Relaxed structures from a DFT study of the reaction C2H5* + H* → C2H6(g) (recombinative desorption) at two neighbouring top atoms (N-C2H5 and N-H) on otherwise H-covered InN(000-1)

They can include metastable forms and reference structures, such as a clean host or a free molecule. Learned potentials proposed many of the starting structures, and made any amorphous part.

A slab (C2H31In48N51), relaxed in r2SCAN+rVV10 with the first 45 atoms held:
132
Lattice="12.2549 0 0 -6.1275 10.6131 0 0 0 27.5" pbc="T T F"
H 3.659 0.852 6
H 9.687 2.743 6
H -1.092 3.481 6
H -2.468 4.389 6
H 3.56 6.281 6
H 5.036 7.019 6
H 3.659 7.927 6
H -2.567 9.818 6
H -1.092 10.556 6
N 4.085 0 6.337
N -2.042 3.538 6.337
N 4.085 7.075 6.337
H 10.213 0 6.707
H 1.021 1.769 6.707
H 7.149 1.769 6.707
H 4.085 3.538 6.707
H 1.021 5.307 6.707
H 7.149 5.307 6.707
H -2.043 7.075 6.707
H -5.106 8.844 6.707
H 1.021 8.844 6.707
In 4.085 0 8.457
In 10.213 0 8.457
In 1.021 1.769 8.457
In 7.149 1.769 8.457
In -2.042 3.538 8.457
In 4.085 3.538 8.457
In 1.021 5.307 8.457
In 7.149 5.307 8.457
In -2.043 7.075 8.457
In 4.085 7.075 8.457
In -5.106 8.844 8.457
In 1.021 8.844 8.457
N 2.042 0 9.145
N 8.17 0 9.145
N -1.021 1.769 9.145
N 5.106 1.769 9.145
N 2.042 3.538 9.145
N 8.17 3.538 9.145
N -1.021 5.307 9.145
N 5.106 5.307 9.145
N -4.085 7.075 9.145
N 2.042 7.075 9.145
N -1.021 8.844 9.145
N 5.106 8.844 9.145
In 2.05 0.002 11.309
In 8.169 0 11.29
In -1.023 1.776 11.309
In 5.103 1.761 11.306
In 2.041 3.538 11.289
In 8.178 3.536 11.306
In -1.023 5.3 11.308
In 5.102 5.313 11.307
In -4.083 7.076 11.289
In 2.048 7.074 11.307
In 5.102 8.839 11.305
In -1.025 8.851 11.308
N 4.086 0.001 12.026
N 10.213 0.001 11.998
N 1.022 1.77 12.007
N 7.147 1.77 12.002
N -2.043 3.538 12.025
N 4.084 3.536 11.994
N 1.022 5.305 12.007
N 7.15 5.306 11.993
N -2.04 7.075 12
N 4.084 7.077 12.019
N -5.107 8.845 11.997
N 1.021 8.843 12
In 4.091 3.534 14.144
In 7.15 5.297 14.143
In 7.142 8.853 14.149
In 4.086 0.001 14.189
In 10.222 0.001 14.151
In 1.019 1.764 14.162
In 7.14 1.78 14.155
In -2.043 3.538 14.187
In 1.019 5.31 14.162
In -2.029 7.074 14.153
In 4.081 7.081 14.18
In 1.015 8.834 14.152
N 5.112 5.298 14.84
N 8.168 0.001 14.862
N 5.108 1.782 14.88
N 11.237 1.76 14.867
N 2.051 3.537 14.89
N 8.159 3.538 14.875
N -1.015 5.314 14.877
N -4.084 7.075 14.858
N 2.032 7.075 14.875
N -1.016 8.836 14.873
N 5.11 8.853 14.871
N -4.095 10.611 14.868
In 8.162 0.002 16.991
In 5.052 1.719 17.047
In 11.189 1.835 17.032
In 2.068 3.537 17.028
In 8.247 3.537 17.042
In -1.058 5.233 17.043
In 5.065 5.366 16.994
In 2.121 7.072 17.041
In 8.169 7.072 16.988
In 5.062 8.77 17.038
In -1.063 8.914 17.039
In -4.009 10.608 17.032
N 1.011 1.758 17.648
N 4.083 0.002 17.744
N 7.136 1.775 17.672
N 10.21 3.534 17.747
N 1.019 5.309 17.679
N 7.137 5.302 17.654
N -2.038 7.073 17.664
N 4.09 7.06 17.735
N 1.017 8.838 17.667
N 7.143 8.845 17.663
N 4.083 10.609 17.662
N 4.106 3.556 17.768
H 10.193 -0.001 18.684
H 1.016 1.758 18.668
H 7.155 1.754 18.693
H 1.023 5.305 18.701
H 7.129 5.325 18.676
H -2.06 7.074 18.686
H 7.155 8.829 18.684
H 1.026 8.856 18.688
C 4.232 3.683 19.246
H 5.287 3.539 19.528
H 3.979 4.709 19.553
H 3.543 1.677 19.71
H 2.319 2.944 19.94
C 3.383 2.707 20.045
H 3.623 2.772 21.109

A slab (H25In48N51), relaxed in r2SCAN+rVV10 with the first 45 atoms held:
124
Lattice="12.2549 0 0 -6.1275 10.6131 0 0 0 27.5" pbc="T T F"
H 3.659 0.852 6
H 9.687 2.743 6
H -1.092 3.481 6
H -2.468 4.389 6
H 3.56 6.281 6
H 5.036 7.019 6
H 3.659 7.927 6
H -2.567 9.818 6
H -1.092 10.556 6
N 4.085 0 6.337
N -2.042 3.538 6.337
N 4.085 7.075 6.337
H 10.213 0 6.707
H 1.021 1.769 6.707
H 7.149 1.769 6.707
H 4.085 3.538 6.707
H 1.021 5.307 6.707
H 7.149 5.307 6.707
H -2.043 7.075 6.707
H -5.106 8.844 6.707
H 1.021 8.844 6.707
In 4.085 0 8.457
In 10.213 0 8.457
In 1.021 1.769 8.457
In 7.149 1.769 8.457
In -2.042 3.538 8.457
In 4.085 3.538 8.457
In 1.021 5.307 8.457
In 7.149 5.307 8.457
In -2.043 7.075 8.457
In 4.085 7.075 8.457
In -5.106 8.844 8.457
In 1.021 8.844 8.457
N 2.042 0 9.145
N 8.17 0 9.145
N -1.021 1.769 9.145
N 5.106 1.769 9.145
N 2.042 3.538 9.145
N 8.17 3.538 9.145
N -1.021 5.307 9.145
N 5.106 5.307 9.145
N -4.085 7.075 9.145
N 2.042 7.075 9.145
N -1.021 8.844 9.145
N 5.106 8.844 9.145
In 2.048 0.004 11.312
In 8.17 0 11.29
In -1.022 1.777 11.312
In 5.099 1.766 11.312
In 2.045 3.533 11.302
In 8.176 3.538 11.308
In -1.025 5.298 11.307
In 5.099 5.311 11.313
In -4.085 7.075 11.29
In 2.051 7.074 11.307
In -1.024 8.849 11.306
In 5.103 8.839 11.308
N 10.212 0 11.992
N 1.019 1.766 12.012
N 7.148 1.769 11.991
N 4.087 3.538 12.011
N 10.21 3.538 12.018
N 1.02 5.308 11.988
N 7.148 5.307 11.991
N -2.043 7.074 11.988
N 4.085 7.078 12.019
N -5.106 8.844 11.992
N 1.022 8.843 11.988
N -2.042 10.611 12.014
In 10.217 0.002 14.149
In 7.146 1.771 14.148
In 1.018 5.311 14.15
In 7.143 5.302 14.149
In -2.036 7.069 14.142
In -5.108 8.846 14.149
In 1.022 8.834 14.142
In 1.016 1.764 14.191
In 4.091 3.54 14.19
In 10.206 3.541 14.189
In 4.084 7.083 14.189
In -2.038 10.603 14.186
N 5.118 1.759 14.844
N 11.217 1.763 14.85
N 2.035 3.549 14.831
N 5.117 5.318 14.848
N -1.009 8.821 14.843
N -4.084 10.597 14.845
N 8.151 3.538 14.852
N -1.018 5.317 14.854
N -4.081 7.073 14.852
N 2.03 7.077 14.854
N 5.115 8.861 14.853
N 2.041 10.607 14.852
In 2.071 3.485 17.037
In 8.209 3.534 17.022
In -1.043 5.233 17.022
In -4.084 7.074 16.986
In 2.114 7.056 17.023
In 5.088 8.808 17.023
In -1.042 8.877 17.006
In 2.041 10.61 16.986
In 2.087 0.044 17.051
In -1.009 1.83 17.055
In 5.043 1.751 17.05
In 5.045 5.325 17.054
N 1.009 1.756 17.542
N 4.1 3.541 17.542
N 10.21 0.005 17.65
N 7.14 1.76 17.648
N 10.189 3.532 17.646
N 1.022 5.302 17.642
N 7.144 5.309 17.649
N -2.032 7.061 17.648
N 4.1 7.091 17.644
N -5.096 8.846 17.649
N 1.026 8.828 17.648
N -2.03 10.588 17.616
H 10.204 0.003 18.671
H 7.144 1.758 18.67
H 1.034 5.281 18.663
H 7.148 5.313 18.67
H -2.044 7.067 18.669
H -5.096 8.841 18.671
H 1.027 8.841 18.67

A slab (H25In48N51, net moment 2 μB), relaxed in r2SCAN+rVV10 with the first 45 atoms held:
124
Lattice="12.2549 0 0 -6.1275 10.6131 0 0 0 27.5" pbc="T T F"
H 3.659 0.852 6
H 9.687 2.743 6
H -1.092 3.481 6
H -2.468 4.389 6
H 3.56 6.281 6
H 5.036 7.019 6
H 3.659 7.927 6
H -2.567 9.818 6
H -1.092 10.556 6
N 4.085 0 6.337
N -2.042 3.538 6.337
N 4.085 7.075 6.337
H 10.213 0 6.707
H 1.021 1.769 6.707
H 7.149 1.769 6.707
H 4.085 3.538 6.707
H 1.021 5.307 6.707
H 7.149 5.307 6.707
H -2.043 7.075 6.707
H -5.106 8.844 6.707
H 1.021 8.844 6.707
In 4.085 0 8.457
In 10.213 0 8.457
In 1.021 1.769 8.457
In 7.149 1.769 8.457
In -2.042 3.538 8.457
In 4.085 3.538 8.457
In 1.021 5.307 8.457
In 7.149 5.307 8.457
In -2.043 7.075 8.457
In 4.085 7.075 8.457
In -5.106 8.844 8.457
In 1.021 8.844 8.457
N 2.042 0 9.145
N 8.17 0 9.145
N -1.021 1.769 9.145
N 5.106 1.769 9.145
N 2.042 3.538 9.145
N 8.17 3.538 9.145
N -1.021 5.307 9.145
N 5.106 5.307 9.145
N -4.085 7.075 9.145
N 2.042 7.075 9.145
N -1.021 8.844 9.145
N 5.106 8.844 9.145
In 2.049 0.002 11.308
In 8.17 0 11.289
In -1.023 1.776 11.309
In 5.102 1.765 11.308
In 2.044 3.535 11.295
In 8.177 3.538 11.306
In -1.026 5.3 11.305
In 5.101 5.312 11.309
In -4.085 7.076 11.289
In 2.051 7.077 11.305
In -1.024 8.85 11.306
In 5.103 8.838 11.306
N 4.086 -0.001 12.021
N 10.213 0 11.998
N 1.02 1.767 12.009
N 7.149 1.77 11.999
N -2.043 3.538 12.024
N 4.088 3.538 12.01
N 1.02 5.31 11.992
N 7.149 5.306 11.998
N -2.042 7.075 11.999
N 4.085 7.077 12.024
N -5.106 8.845 11.999
N 1.021 8.844 11.999
In 1.01 5.327 14.143
In 7.147 5.299 14.149
In 4.093 10.61 14.149
In 1.012 1.755 14.168
In 7.148 1.777 14.151
In -2.046 3.542 14.187
In 4.102 3.539 14.169
In -2.032 7.074 14.15
In 4.083 7.081 14.186
In 1.017 8.835 14.15
In 7.142 8.849 14.151
In -2.039 10.607 14.182
N 2.035 3.55 14.834
N 5.117 1.765 14.869
N 11.225 1.76 14.87
N 8.157 3.538 14.873
N -1.018 5.316 14.874
N 5.118 5.311 14.87
N -4.083 7.075 14.864
N 2.033 7.077 14.874
N -1.013 8.831 14.87
N 5.112 8.856 14.873
N -4.088 10.603 14.869
N 2.042 10.611 14.864
In 5.076 1.669 17.049
In 11.159 1.84 17.049
In 8.233 3.538 17.04
In 2.034 3.558 16.981
In -1.062 5.232 17.041
In 5.082 5.409 17.05
In -4.077 7.073 16.993
In 2.127 7.075 17.04
In 5.075 8.789 17.04
In -1.049 8.894 17.036
In -3.986 10.591 17.048
In 2.042 10.606 16.993
N 1.009 1.753 17.441
N 4.109 3.54 17.442
N 7.151 1.765 17.671
N 10.194 3.545 17.748
N 1.015 5.318 17.67
N 7.153 5.309 17.676
N -2.033 7.068 17.669
N 4.087 7.096 17.749
N -5.104 8.841 17.671
N 1.024 8.834 17.669
N 4.082 10.61 17.676
N -2.028 10.586 17.755
H 7.163 1.75 18.692
H 1.03 5.293 18.691
H 7.166 5.324 18.697
H -2.052 7.071 18.691
H 7.159 8.824 18.692
H 1.031 8.852 18.69
H 4.063 10.607 18.697
